| formula | space group | method | remark | result | experiment |
|---|---|---|---|---|---|
| AgUF6 | R-3 | r2SCAN+U shifted to the HSE06 gap | - | refractive index extrapolated to infinite wavelength 1.61; ion-clamped dielectric constant 2.59; 589 nm refractive index 1.65; birefringence Δn at long wavelengths 0.048; birefringence value (Δn) at λ = 589 nm 0.061; Abbe's number 21 | - |
| Cr3Fe3GeAs2 | P-62m, no. 189 | r2SCAN | metallic, and in good metals electrons carry most of the heat | bulk/shear modulus ratio 1.45; longitudinal sound velocity 4.91 km/s; transverse wave speed c_T 2.94 km/s; mean sound velocity v_m 3.26 km/s; Debye temperature T_D 400 K; minimum lattice thermal conductivity 1.0 W/mK | - |
| intermetallic Na2Pt3Ga | R-3m, no. 166 | r2SCAN | - | ε_2^inter(3 eV) 12; ε_2^inter(5 eV) 4.2 | - |
| AgS2 | P2/c | r2SCAN | - | ΔE_f -0.01 eV/atom | - |
| Ba3Pb2(BO3)3Cl | C2221 | r2SCAN+SOC | - | energy separation of the spin-split valence bands 0.00 meV; spin-orbit-induced spin splitting in the conduction band 96 meV; conduction-band spin-splitting coefficient α 0.51 eV Å | - |
| Nb4C2SbP | P-6m2 | r2SCAN | - | electric field gradient V_zz at P -1.38 ×10²¹ V/m²; electric field gradient asymmetry η at the phosphorus nucleus 0.00 | - |
| intermetallic Sc2Mg2Ni | I4/mmm, no. 139 | r2SCAN | - | width of the photon-energy range with hyperbolic dispersion 0.00 eV; average interband ε₂ between 800 and 2500 nm 34 | - |
| chromium nickel silicide (CrNiSi) | P-62m, no. 189 | r2SCAN | - | average volume of chromium atoms by Bader partitioning 10.6 Å³; average volume of nickel atoms by Bader partitioning 12.5 Å³; average volume of silicon atoms by Bader partitioning 13.6 Å³ | - |
| Zn2TiO4 | P4322 | r2SCAN shifted to the HSE06 gap | - | refractive index extrapolated to infinite wavelength 2.10; ion-clamped dielectric constant 4.42; 589 nm refractive index 2.16; birefringence Δn at long wavelengths 0.004; birefringence value (Δn) at λ = 589 nm 0.005; Abbe's number 25 | Zn2TiO4 (Fd-3m): refractive index = 2.17 (at 589 nm) |
| Sc6Mn2Ga | Immm | r2SCAN | - | intraband plasma frequency 1.43 eV; root-mean-square Fermi velocity 1.39 ×10⁵ m/s; product of electrical resistivity ρ and carrier mean free path λ 38.4 ×10⁻¹⁶ Ω m²; lowest Drude plasma frequency 1.22 eV; Drude plasma energy (maximum over directions) 1.53 eV; ρλ product along the best axis 32.3 ×10⁻¹⁶ Ω m² | - |
| FeAsO4 | Pmn21 | r2SCAN+U shifted to the HSE06 gap | - | optical absorption edge at 1 μm⁻¹ (direct transitions only) 3.81 eV; calculated absorption onset relative to the band gap 0.12 eV; optical absorption edge at 10 μm⁻¹ (direct transitions only) 4.00 eV; direct absorption coefficient at 589 nm 0.00 per μm; ideal solar conversion efficiency of a 0.5 micron thick PV cell without phonon-assisted absorption 0.3 % | - |
| Mn22NiC6 | Fm-3m | r2SCAN | - | electronic density of states at the Fermi level N(E_F) 0.52 per eV per atom | - |